Simulation summary

GaN (wurtzite), La content 16.7% of cation sites ((0001) film at +1% biaxial strain, one quasi-random Ga40La8N48 cell) was studied in HSE06 on r²SCAN+rVV10 geometries (remark: this method missed its lab check), where its calculated Eg (counting any defect levels) equals 2.5 eV. anatase TiO₂ co-doped with 2 In on Ti and 2 Cl on O sites per 8 formula units (lowest arrangement found, stress-free, space group Cm) was studied in r²SCAN+rVV10 (remark: not checked against measurements; the anatase cell is probably only metastable), where its calculated Eg equals 3.3 eV. Within HSE06 on r²SCAN+rVV10 geometries, polar orthorhombic (Pca21) HfO2 with Al on 6.25% of the cation sites and compensating vacancies on 1.56% of the O sites ((111) film at +2% biaxial strain, one quasi-random Hf30Al2O63 cell, lowest unconstrained path found for polarization reversal in 32 formula units) is found to have a calculated Eg (at the transition state) of 5.5 eV. Hf₀.₅Zr₀.₅O₂ in the tetragonal P42/nmc structure with Ga replacing 12.5% of the cations, charge-balanced by vacancies on 3.12% of the O sites (clamped to the polar phase's (111) plane at 0% biaxial strain, in its own lowest orientation, one quasi-random Hf14Zr14Ga4O62 cell) was studied in LDA (remark: not checked against measurements; the tetragonal cell is distorted, and is tetragonal only on average), where its calculated Eg (counting any defect levels) equals 3.7 eV. Within LDA, h-BN-like Al₀.₆₇Sc₀.₃₃N with 8.33% Y substitution on the cation sublattice, layers constrained to be planar (clamped to the wurtzite phase's (0001) plane at +2% biaxial strain, one quasi-random Al28Sc16Y4N48 cell) (remark: the same calculation in HSE06 missed its lab check) is found to have a calculated Eg (counting any defect levels) of 1.0 eV. Within HSE06 on r²SCAN+rVV10 geometries, polar orthorhombic (Pca21) HfO2 with La on 3.12% of the cation sites and Ta on 3.12% of the cation sites (stress-free, one quasi-random Hf30LaTaO64 cell, uniform polarization reversal with the polar and spacer layers swapping roles) (remark: another path to the same state is lower) is found to have a calculated Eg (at the transition state) of 5.7 eV. h-BN-like GaN with 8.33% Lu substitution on the cation sublattice, layers constrained to be planar (clamped to the wurtzite phase's (0001) plane at -3% biaxial strain, one quasi-random Ga44Lu4N48 cell) was studied in HSE06 on r²SCAN+rVV10 geometries (remark: this method missed its lab check), where its calculated Eg (counting any defect levels) equals 2.6 eV. Within optB86b-vdW, a van der Waals stack of two oppositely oriented ZrSe₂ monolayers in the AbC AcB arrangement (at -4% biaxial strain, sites lettered from the bottom, anions in capitals) (remark: not checked against measurements; rough, as the gap is nearly or fully closed; a negative gap means that bands overlap) is found to have a calculated Eg of -0.2 eV. Within r²SCAN+rVV10, HfO₂ in the tetragonal P42/nmc structure with Pr replacing 6.25% of the cations, charge-balanced by vacancies on 1.56% of the O sites (stress-free, one quasi-random Hf30Pr2O63 cell) (remark: not checked against measurements; the tetragonal cell is distorted, and is tetragonal only on average; 4f levels left out) is found to have a calculated Eg (counting any defect levels) of 4.8 eV. Hf₀.₅Zr₀.₅O₂ in the polar orthorhombic Pca2_1 structure with Gd replacing 6.25% and Ga replacing 6.25% of the cations, charge-balanced by vacancies on 3.12% of the O sites (stress-free, one quasi-random Hf14Zr14Gd2Ga2O62 cell, uniform polarization reversal with oxygen crossing the cation planes, through Pbcm) was studied in HSE06 on r²SCAN+rVV10 geometries (remark: includes an atom's hop to another site; 4f levels left out), where its calculated Eg (at the transition state) equals 5.2 eV. Within HSE06 on r²SCAN+rVV10 geometries, calcium and hafnium co-doped Al₀.₇₅Sc₀.₂₅N, rocksalt phase, at 2.08% and 2.08% of the cation sites, respectively (stress-free, one quasi-random Al34Sc12HfCaN48 cell) (remark: this method missed its lab check) is found to have a calculated Eg (counting any defect levels) of 2.6 eV. La-doped antipolar o-ZrO₂ (Pbca), La on 6.25% of cation sites, 1.56% compensating and 1.56% uncompensated V_O as fractions of O sites (stress-free, one quasi-random Zr30La2O62 cell) was studied in GGA-PBEsol (remark: not checked against measurements), where its calculated Eg (counting any defect levels) equals 0.4 eV. a 3-layer MoSe₂ slab with the stacking sequence AbA-CaC-AbA (sites lettered from the bottom, anions in capitals) was studied in rev-vdW-DF2 with spin-orbit coupling (remark: not checked against measurements), where its calculated Eg equals 1.0 eV. Within LDA, Al-Ta co-doped m-HfO₂ (P21/c), 12.5 cat% Al and 12.5 cat% Ta (stress-free, one quasi-random Hf24Al4Ta4O64 cell) (remark: not checked against measurements) is found to have a calculated Eg (counting any defect levels) of 3.3 eV. t-phase (P42/nmc) Hf₀.₅Zr₀.₅O₂ with Ge dopants on 3.12% of cation sites and non-charge-compensating vacancies on 3.12% of O sites (stress-free, one quasi-random Zr16Hf15GeO62 cell) was studied in HSE (remark: not checked against measurements; the tetragonal cell is distorted, and is tetragonal only on average), where its calculated Eg (counting any defect levels) equals 2.4 eV. Within HSE06 on r²SCAN+rVV10 geometries, wurtzite ZnO with Mg on 33.3% of the cation sites (stress-free, one quasi-random Zn32Mg16O48 cell) (remark: this method missed its lab check) is found to have a calculated Eg (counting any defect levels) of 3.3 eV.